First-principles data

| formula | space group | system | theory | remark | result | measured |
|---|---|---|---|---|---|---|
| FeIr4 | No. 87 | - | PBEsol | not the ground state | elastic modulus C13 227.3 GPa; elastic modulus C33 467.1 GPa; elastic modulus C44 243.1 GPa; largest local magnetic moment (spin contribution) 2.376 μ_B; Poisson's ratio (Voigt–Reuss–Hill average) 0.248; longitudinal wave velocity of the polycrystalline aggregate 5.355 km s⁻¹ | - |
| Cd2HgTe4Zn | No. 115 | - | PBEsol | - | isotropic shear modulus μ (Hill approximation) 15.97 GPa; isotropic Young's modulus in the Voigt–Reuss–Hill (VRH) scheme 42.72 GPa; elastic modulus C11 69.24 GPa; elastic modulus C12 24.76 GPa; elastic modulus C13 37.21 GPa | - |
| chalcopyrite ZnSiP2 | I-42d | +1.5% biaxial strain in the (001) plane | r²SCAN | - | strain energy 3.773 meV atom⁻¹; average in-plane normal stress (+ tensile, − compressive) 2.139 GPa | - |
| H2ILa | No. 164 | - | rVV10 | - | electron effective mass m* 1.04 m_e | - |
| Al4BaGe2Si | No. 123 | - | PBEsol | without LO-TO splitting | top zone-centre optical mode 360 1/cm | - |
| zinc-blende MgSe | F-43m | +0.8% biaxial strain in the (001) plane | LDA | - | calculated smallest valence-to-conduction band gap at the same k-point 2.337 eV | unstrained MgSe (zinc blende, F-43m): band gap = 4.05 eV (300 K) |
| MoSe3TeZr | No. 156 | (0001) in-plane biaxial strain of -1% | r2SCAN+rVV10 | - | unit-cell edge length a 3.482 Å; lattice parameter c 13.54 Å; crystallographic density D_x 6.447 g/cm3; average nearest-neighbour interatomic distance 2.644 Å; smallest first-neighbour distance of tellurium 2.911 Å; maximum first-shell Te–neighbour separation r_max 2.911 Å | - |
| BaCu2MgP2 | No. 164 | - | r2SCAN+SOC | doubtful: it includes the strain energy of another functional's geometry | formation energy from the elements -0.70 eV per atom | - |
| I4LiNa2Tl | No. 65 | (010) in-plane biaxial strain of +1% | LDA | - | volume 31.5 Å³ per atom | - |
| HfS | I41md | - | LDA | without LO-TO splitting | top zone-centre optical mode 368 1/cm | - |
| AgHSe | No. 39 | - | optB88-vdW | - | calculated band-gap energy 1.17 eV | - |
| Ta3W2 | No. 139 | - | HISS | - | calculated band-gap energy 0.00 eV | - |
| PRhRu | No. 216 | - | HSE06 | - | density of states within about 0.2 eV of the Fermi energy 0.597 states/eV per atom; mean Fermi velocity ⟨v_F⟩ 7.809 10⁵ m/s | - |
| AgCo2Y | No. 123 | - | r²SCAN | doubtful: it relaxed to a cell whose proportions differ from the given one's by over 8% | minimum optical phonon frequency ω_min at the Γ point (imaginary modes negative) 87.65 1/cm | - |
| AgGaSSe | C2/m | on the lattice of InGaSSe | rVV10 | without LO-TO splitting | top zone-centre optical mode 270 1/cm | - |
| AlPN2 | P-4m2 | - | PBEsol | - | volume 10.6 Å³ per atom | - |